When a neutral S-on-W antisite (site 1 of 3) in W3MoS8 (Pmm2) (24-atom cell) is calculated with rev-vdW-DF2, the mean outward shift of the defect site's first shell of neighbours is 0.025 Å and the largest shift of a host atom is 0.068 Å.

We ran DFT-PBEsol on a neutral arsenic antisite on the phosphorus site (site 1 of 2) in Ga6P2As3Sb (No. 156) (supercell size: 36 atoms) and found that its mean outward shift of the defect site's first shell of neighbours is 0.068 Å and its largest shift of a host atom is 0.070 Å.

When a neutral vacancy on the lithium sublattice in Na2Li2Ba3SrH12 (No. 115) (supercell size: 40 atoms) is calculated with DFT-PBE, the mean outward shift of the defect site's first shell of neighbours is 0.076 Å and the largest shift of a host atom is 0.388 Å.

When a neutral vacancy on the nitrogen sublattice (site 5 of 8) in GeSi2N4 (No. 6) (supercell size: 28 atoms) is calculated with DFT-PBE, the mean outward shift of the defect site's first shell of neighbours is -0.051 Å and the largest shift of a host atom is 0.106 Å.

We ran DFT-PBEsol on a neutral vacancy on the titanium sublattice (site 2 of 3) in Ti3NbAl2C2 (No. 156) (supercell size: 32 atoms) and found that its mean outward shift of the defect site's first shell of neighbours is 0.077 Å and its largest shift of a host atom is 0.077 Å.

We ran DFT-PBEsol on a neutral vacancy on the nitrogen sublattice in TaN (No. 164) (supercell size: 36 atoms) and found that its mean outward shift of the defect site's first shell of neighbours is 0.032 Å and its largest shift of a host atom is 0.034 Å.

When a neutral Si vacancy (site 3 of 3) in Sn3Si5 (Cmm2) (32-atom cell) is calculated with DFT-r2SCAN, the mean outward shift of the defect site's first shell of neighbours is -0.176 Å and the largest shift of a host atom is 0.461 Å.

We ran DFT-PBE on a neutral vacancy on the oxygen sublattice (next to 1 Ta and 1 Ti) in Ba2TiTaO6 (No. 123) (supercell size: 30 atoms) and found that its mean outward shift of the defect site's first shell of neighbours is 0.038 Å and its largest shift of a host atom is 0.044 Å.

When a neutral vacancy on the carbon sublattice (4-fold site) in Si3CGe2 (No. 156) (supercell size: 36 atoms) is calculated with DFT-PBE (remark: doubtful: a reported test of magnetic order or of stability may not show what is said of it), the mean outward shift of the defect site's first shell of neighbours is -0.202 Å and the largest shift of a host atom is 1.656 Å.

When a neutral vacancy on the lutetium sublattice in LuH2 (No. 139) (biaxially strained by -2% in the (001) plane, cell of 24 atoms) is calculated with DFT-PBEsol, the mean outward shift of the defect site's first shell of neighbours is 0.128 Å and the largest shift of a host atom is 0.257 Å.

When a neutral vacancy on the oxygen sublattice in Mn2OS (No. 166) (supercell size: 28 atoms) is calculated with DFT-PBEsol (remark: not the ground state), the mean outward shift of the defect site's first shell of neighbours is -0.097 Å and the largest shift of a host atom is 0.098 Å.

We ran DFT-PBE on a neutral vacancy on the zirconium sublattice (next to 6 C) in Zr2CN (No. 164) (supercell size: 36 atoms) and found that its mean outward shift of the defect site's first shell of neighbours is 0.126 Å and its largest shift of a host atom is 0.131 Å.

We ran DFT-PBE on a neutral vacancy on the tellurium sublattice (site 1 of 3) in Cd8SSeTe6 (No. 25) (supercell size: 32 atoms) and found that its mean outward shift of the defect site's first shell of neighbours is -0.123 Å and its largest shift of a host atom is 1.105 Å.

When a neutral vacancy on the barium sublattice in orthorhombic BaTiO3 (biaxially strained by -2.4% in the (001) plane, cell of 30 atoms) is calculated with DFT-PBEsol, the mean outward shift of the defect site's first shell of neighbours is 0.031 Å and the largest shift of a host atom is 0.101 Å.

When a neutral vacancy on the sulfur sublattice (site 2 of 2) in MgS (No. 186) (supercell size: 32 atoms) is calculated with DFT-PBEsol, the mean outward shift of the defect site's first shell of neighbours is -0.179 Å and the largest shift of a host atom is 0.272 Å.

When a neutral tin antisite on the silicon site in ordered Sn0.5Si0.5O2 (No. 113) (supercell size: 24 atoms) is calculated with DFT-r2SCAN, the mean outward shift of the defect site's first shell of neighbours is 0.173 Å and the largest shift of a host atom is 0.220 Å.

When a neutral iron antisite on the cobalt site in Sr2FeCoO6 (No. 225) (supercell size: 40 atoms) is calculated with DFT (LDA), the mean outward shift of the defect site's first shell of neighbours is -0.017 Å and the largest shift of a host atom is 0.017 Å.

When a neutral vacancy on the tin sublattice in Mg6HgSn (No. 123) (supercell size: 32 atoms) is calculated with DFT-PBE, the mean outward shift of the defect site's first shell of neighbours is -0.022 Å and the largest shift of a host atom is 0.043 Å.

When a neutral vacancy on the germanium sublattice (site 3 of 5) in ordered Ge2.5Si0.5N4 (No. 6) (supercell size: 28 atoms) is calculated with DFT-r2SCAN, the mean outward shift of the defect site's first shell of neighbours is 0.084 Å and the largest shift of a host atom is 0.315 Å.

We ran DFT-PBE on a neutral vacancy on the titanium sublattice (next to 1 Hf, 3 Ti and 12 W) in HfZrTi2W8 (No. 156) (supercell size: 36 atoms) and found that its mean outward shift of the defect site's first shell of neighbours is 0.014 Å and its largest shift of a host atom is 0.046 Å.

When a neutral vacancy on the cadmium sublattice (site 1 of 3) in CdZnSSe (No. 156) (supercell size: 36 atoms) is calculated with DFT-PBE, the mean outward shift of the defect site's first shell of neighbours is -0.276 Å and the largest shift of a host atom is 0.336 Å.

When a neutral vacancy on the arsenic sublattice in ordered GaAs0.25P0.75 (No. 215) (supercell size: 32 atoms) is calculated with DFT-PBE, the mean outward shift of the defect site's first shell of neighbours is -0.224 Å and the largest shift of a host atom is 0.224 Å.

We ran r²SCAN+D3(BJ) on a neutral vacancy on the sulfur sublattice (site 1 of 8) in HfSn3S8 (No. 8) (supercell size: 24 atoms) and found that its mean outward shift of the defect site's first shell of neighbours is 0.028 Å and its largest shift of a host atom is 0.564 Å.

When a neutral vacancy on the nitrogen sublattice (site 2 of 8) in ordered Ge0.5Si2.5N4 (No. 6) (supercell size: 28 atoms) is calculated with DFT-PBE, the mean outward shift of the defect site's first shell of neighbours is -0.081 Å and the largest shift of a host atom is 0.199 Å.

When a neutral vacancy on the tungsten sublattice in vacancy-ordered double perovskite Rb2WCl6 (No. 225) (supercell size: 36 atoms) is calculated with DFT-r2SCAN, the mean outward shift of the defect site's first shell of neighbours is 0.491 Å and the largest shift of a host atom is 0.531 Å.

When a neutral S vacancy (site 4 of 4) in GaS (P63mc) (48-atom cell) is calculated with PBE+D3(BJ), the mean outward shift of the defect site's first shell of neighbours is -0.304 Å and the largest shift of a host atom is 0.305 Å.

We ran rev-vdW-DF2 on a neutral selenium antisite on the tungsten site (site 3 of 3) in W3MoS4Se4 (No. 25) (supercell size: 24 atoms) and found that its mean outward shift of the defect site's first shell of neighbours is 0.143 Å and its largest shift of a host atom is 0.221 Å.

We ran DFT-PBEsol on a neutral Hf vacancy in Hf2Au (I4/mmm) (under -0.75% of biaxial strain in the (001) plane, 27-atom cell) and found that its mean outward shift of the defect site's first shell of neighbours is 0.005 Å and its largest shift of a host atom is 0.123 Å.

When a neutral vacancy on the sodium sublattice (next to 1 Br and 5 Cl) in Na6Cl5Br (No. 12) (supercell size: 36 atoms) is calculated with DFT-PBEsol, the mean outward shift of the defect site's first shell of neighbours is 0.081 Å and the largest shift of a host atom is 0.169 Å.

When a neutral vacancy on the phosphorus sublattice (next to 1 Al and 3 Ga) in Ga3Al3P2As4 (No. 156) (supercell size: 36 atoms) is calculated with DFT-PBEsol, the mean outward shift of the defect site's first shell of neighbours is -0.214 Å and the largest shift of a host atom is 0.500 Å.

When a neutral vacancy on the silicon sublattice (site 4 of 4) in Ir2PtNiSi4 (No. 6) (supercell size: 32 atoms) is calculated with DFT-PBE, the mean outward shift of the defect site's first shell of neighbours is -0.004 Å and the largest shift of a host atom is 0.119 Å.

When a neutral B vacancy in TiNbB4 (P-3m1) (54-atom cell) is calculated with DFT-r2SCAN, the mean outward shift of the defect site's first shell of neighbours is 0.018 Å and the largest shift of a host atom is 0.050 Å.